Computed values

CdSnPSb (Cc), Ag substituting for Cd, 25% Ag; r2SCAN; lattice constant a: 8.792 Å; lattice constant b: 8.816 Å; lattice constant c: 7.367 Å; mean distance from the doped site to its 4 nearest neighbours: 2.615 Å; change in volume per atom: -1.596 %
NbZn2Ga (P4/mmm); r2SCAN; lattice constant a: 3.874 Å; lattice constant c: 3.991 Å
Ti2NiAl (P4/mmm); r2SCAN; lattice constant a: 2.793 Å; lattice constant c: 7.481 Å
Ba2Mg3Zn (R-3m); r2SCAN; lattice constant a: 6.409 Å; lattice constant c: 16.02 Å